Compound & Symmetry & Case & Method & Work function [eV] \\
\hline
tetragonal Ca$_4$Ir & I4$_1$/amd & (001) surface plane, 2 Ca termination above Ir & r2SCAN & 2.77 \\